Calculations on Si substituting for Al in K2AlF5 in P4/mmm (1 in 4) with PBE+D3(BJ) (remark: doubtful) yield a total magnetization of the cell of 0.000 Bohr magnetons and a max. atomic spin moment m$_s$ of 0.000 Bohr magnetons. With LDA, we obtain for a neutral Al vacancy defect (VAl) (site 1 of 3) in rhombohedral Al$_2$O$_3$ (alumina) in No. 148 (40-atom supercell) a total magnetization of the cell of 3 Bohr magnetons and a max. atomic spin moment m$_s$ of 0.367 Bohr magnetons. Calculations on a neutral Ge vacancy in GeSi7 in Pm (32-atom cell) with LAK (remark: doubtful) yield a total magnetization of the cell of 1.979 Bohr magnetons. Calculations on Bi at the Ge position (BiGe) (site 1 of 3) in monoclinic Ge$_3$N$_8$Si$_3$ in No. 6 (1-in-6 replacement) with PBE+D3 (remark: doubtful: the moment doesn't fit the electron count, so bands are partly filled on this k-mesh) yield a total magnetization of the cell of 0.500 Bohr magnetons and a max. atomic spin moment m$_s$ of 0.120 Bohr magnetons. Calculations on substitutional Ag (AgFe) in bcc iron (1-in-32 replacement) with TPSS (remark: doubtful) yield a total magnetization of the cell of 74.47 Bohr magnetons. With PBEsol, we obtain for a neutral Rb vacancy defect (VRb) in hexagonal perovskite rubidium nickel chloride (30-atom supercell) a total magnetization of the cell of 11 Bohr magnetons and a max. atomic spin moment m$_s$ of 1.301 Bohr magnetons. With LDA, we obtain for vanadium at the S position in sodium sulfate-V (dopant: V, 16.7%) a total magnetization of the cell of 0.999 Bohr magnetons and a max. atomic spin moment m$_s$ of 0.139 Bohr magnetons. Calculations on Zr at the Lu position (ZrLu) in rhombohedral F$_2$LuSe$_2$Y in No. 166 (1-in-4 replacement) with PBEsol (remark: doubtful) yield a total magnetization of the cell of 0.778 Bohr magnetons and a max. atomic spin moment m$_s$ of 0.364 Bohr magnetons. Calculations on a neutral O vacancy defect (VO) (next to 2 Fe) in rhombohedral FeO$_3$Sc in No. 155 (40-atom supercell) with PBEsol yield a total magnetization of the cell of 0.000 Bohr magnetons and a max. atomic spin moment m$_s$ of 3.444 Bohr magnetons. Calculations on a neutral H interstitial (H$_\text{i}$) in orthorhombic K$_3$Nb$_2$O$_9$Ta in No. 38 (30-atom supercell) with SCAN (remark: doubtful) yield a total magnetization of the cell of 0.170 Bohr magnetons and a max. atomic spin moment m$_s$ of 0.034 Bohr magnetons. Calculations on a neutral Zn vacancy in Mg2ZnO3 in P-3m1 (under +3% of biaxial strain in the (0001) plane ({111} on the underlying cubic axes), 24-atom cell) with PBE yield a total magnetization of the cell of 1.999 Bohr magnetons and a max. atomic spin moment m$_s$ of 0.132 Bohr magnetons. Calculations on In at the Sn position (InSn) in tetragonal O$_4$SnTi in No. 119 (1-in-5 replacement) with PBE yield a total magnetization of the cell of 1 Bohr magnetons and a max. atomic spin moment m$_s$ of 0.116 Bohr magnetons. Calculations on a neutral C vacancy defect (VC) (next to 1 Si and 3 Ti) in hexagonal C$_2$SiTi in No. 186 (32-atom supercell) with HSE06 (remark: doubtful) yield a total magnetization of the cell of 2 Bohr magnetons. Calculations on Hf at the Y position (HfY) in monoclinic F$_6$LuY in No. 10 (1-in-4 replacement) with PBE yield a total magnetization of the cell of 1 Bohr magnetons and a max. atomic spin moment m$_s$ of 0.646 Bohr magnetons. With r²SCAN, we obtain for a neutral Al vacancy defect (VAl) in tetragonal LaAlO$_3$ (lanthanum aluminate) in No. 140 (40-atom supercell) a total magnetization of the cell of 3 Bohr magnetons and a max. atomic spin moment m$_s$ of 0.222 Bohr magnetons. Calculations on C substituting for N (site 3 of 5) in GaAl2B2N5 in R3m (20% C) with PBEsol (remark: doubtful) yield a total magnetization of the cell of 0.209 Bohr magnetons and a max. atomic spin moment m$_s$ of 0.099 Bohr magnetons.